First-principles data

crystal  symmetry  case  functional  remark  isotropic ¹¹⁹Sn hyperfine coupling a [MHz]  axial ¹¹⁹Sn hyperfine coupling b (A∥ = a + 2b) [MHz]
rutile stannic oxide  P4₂/mnm  tin-site manganese (MnSn), charge 0, spin 3/2, about D2h symmetry, nucleus: Sn with 6 O at 2.06 to 2.09 Å, 3.69 Å from the atom with the most spin, mean of 4 alike  r2SCAN on HSE06 geometries  the isotropic part lacks core polarization  -22.2  -0.85